DFT results

1. ordered Ga<sub>0.875</sub>Al<sub>0.125</sub>As [F-43m], substitutional Au impurity at the Ga site (Au<sub>Ga</sub>), an ordered alloy, on the 4a site with 4 As neighbours at a mean 2.46 Å: r2SCAN Bader charge on Au for defect charge state q = -1 -0.28 e, Bader charge on Au for defect charge state q = -2 -0.32 e
2. PbZrO3 [Pbam], interstitial Au: r2SCAN (remark: this charge state isn't settled) Bader charge on Au for defect charge state q = +5 1.01 e, Bader charge on Au for defect charge state q = -5 -0.66 e
3. α-As<sub>2</sub>Te<sub>3</sub> [C2/m], Au at an interstitial site (Au<sub>i</sub>): r²SCAN+rVV10 (remark: this charge state isn't settled) Bader charge on Au for defect charge state q = +1 -0.28 e, Bader charge on Au for defect charge state q = -1 -0.32 e
4. ordered Sc<sub>0.125</sub>Al<sub>0.875</sub>N [Cm], substitutional Au impurity at the Al site (Au<sub>Al</sub>), an ordered alloy, on the 2a site with 4 N neighbours at a mean 1.91 Å: r2SCAN (remark: this charge state isn't settled) Bader charge on Au for defect charge state q = +2 0.85 e, Bader charge on Au for defect charge state q = 0 0.48 e